Simulation summary

formula & method & shortest Rh-Si distance (adsorbate Rh, surface Si) [Å] & d$_{min}$(Rh_ads-Rh_surf) [Å] & length of the longest Rh-C bond within the adsorbed species [Å] & C–H bond length in the adsorbate [Å] & C–C bond length in the adsorbate [Å] \\
\hline
Rh(CH$_{2}$CHCH$_{2}$) adsorbed on Si-terminated MnP-type RhSi(011) (axes b < a < c) & rev-vdW-DF2 & 2.24 & 2.78 & 2.18 & 1.09 & 1.42 \\